At the r²SCAN+U level, rhombohedral Cs2O12PuU3 (space group No. 166) shows an energy above hull of 32 meV/atom and a density of 6.63 g/cm³.